Task: estimate the r2SCAN on r2SCAN+rVV10 geometries result for a surface Ru atom (bonded to 3 H and 9 Ru, and to Co of the adsorbate; level with the adsorbate-free surface's top heavy atom) beside reacted Co(CO)3(NO) (turned into C3HCoNO4 (with H from the slab, on H and Ru)) on Ru(0001) with one fcc-bound H atom per top-layer Ru atom (surface coverage 0.99 nm⁻²) (remark: other products may be lower).
Answer: Bader charge of Ru (ground state) 0.15 e and Bader charge of Ru (with the core hole, counting its charge) -0.17 e